Computed values

formula & space group & case & functional & remark & result \\
\hline
orthorhombic La2AgCu & Pmn21, #31 & Au-on-Ag substitution (Au(Ag)), 1 in 8 & r2SCAN+D3(BJ)-ATM+SOC & - & density of states within about 0.4 eV of the Fermi energy 0.859 states/eV per atom \\
orthorhombic Sr2CuO3 & Immm, #71 & C-on-O substitution (C(O)) (next to 2 Cu), 16.7% C & HSE & - & density of states within about 0.4 eV of the Fermi energy 0.062 states/eV per atom \\
monoclinic NbVSb4 & Cm, #8 & Hf-on-Nb substitution (Hf(Nb)), 1 in 6 & HSE & - & density of states within about 0.4 eV of the Fermi energy 0.219 states/eV per atom \\
cubic perovskite BaMoO3 & - & Sc-on-Ba substitution (Sc(Ba)), 25% Sc & TM & doubtful: the cell's symmetry or starting geometry may have kept it from a lower structure & density of states within about 0.4 eV of the Fermi energy 0.594 states/eV per atom \\
orthorhombic Ta5V5Si6 & Amm2, #38 & - & HSE & - & density of states within about 0.4 eV of the Fermi energy 0.457 states/eV per atom \\
hexagonal NbSe2 & P63/mmc, #194 & vanadium-on-Nb substitution (site 1 of 2), 1 in 12 & rVV10 & - & density of states within about 0.4 eV of the Fermi energy 0.660 states/eV per atom; spin polarisation in the vicinity of the Fermi level 3.25 %; net spin magnetic moment per cell 1.33 μ_B; maximum atom-resolved spin moment 1.201 μ_B \\
SrPt2Si & P3212 & Ca substituting for Sr, 1 in 9 & r2SCAN+SOC & - & density of states within about 0.4 eV of the Fermi energy 0.363 states/eV per atom \\
trigonal SrLaCu2Sb2 & P-3m1, #164 & - & BLYP & - & density of states within about 0.4 eV of the Fermi energy 0.377 states/eV per atom \\
hexagonal Au3Ag2Bi3 & P63/mcm, #193 & Cd-on-Ag substitution (Cd(Ag)), 1 in 8 & GGA-PBEsol & - & density of states within about 0.4 eV of the Fermi energy 0.368 states/eV per atom \\
trigonal La3Rh2CuIn3 & P31m, #157 & neutral La-on-In antisite defect (La(In)), 27-atom cell & HSE12 & - & density of states within about 0.4 eV of the Fermi energy 0.467 states/eV per atom \\
MAX-phase Ti2GaC & - & Bi-on-Ti substitution (Bi(Ti)), 1 in 16 & SOGGA & - & density of states within about 0.4 eV of the Fermi energy 0.393 states/eV per atom \\
triclinic SrZn3Ga9 & P-1, #2 & neutral H interstitial defect (H(i)), 26-atom cell & HSE & - & density of states within about 0.4 eV of the Fermi energy 0.280 states/eV per atom \\